Computed values

crystal & symmetry & functional & calculated band-gap energy [eV] \\
\hline
Zr2Zn2Al & I4/mmm & r2SCAN meta-GGA & 0.00 \\
Cs2Ba2O3 & R-3m & HSE06 hybrid DFT & 1.95 \\
RbK2Au3Sb2 & R-3m & HSE06 hybrid DFT & 1.38 \\
ordered Hf0.5Zr0.5O2 & P21 & HSE06 hybrid DFT & 5.71 \\
AgHg2GaSe4 & I-42m & r2SCANh & 0.56 \\
YMg3Pd & P21/m & r2SCAN meta-GGA & 0.00 \\
LiSiB & F-43m & HSE06 hybrid DFT & 0.68 \\
Ba3CaN2F2 & Cm & HSE06 hybrid DFT & 2.26 \\
Nb3Al2 & P4/mbm & r2SCAN meta-GGA & 0.00 \\
ThTe5 & Cmcm & HSE06 hybrid DFT & 0.00 \\
magnesium pyroborate & P-1 & HSE06 hybrid DFT & 7.17 \\
La3PN5 & P-1 & HSE06 hybrid DFT & 1.41 \\
ZnAl4As4Se & R3m & HSE06 hybrid DFT & 2.14 \\
Cd2ZnSe2S & Cmc21 & HSE06 hybrid DFT & 2.02 \\
Cs2Ca3I8 & C2/m & HSE06 hybrid DFT & 4.97 \\
Ag2CdSiTe3Se & Cm & HSE06 hybrid DFT & 1.14 \\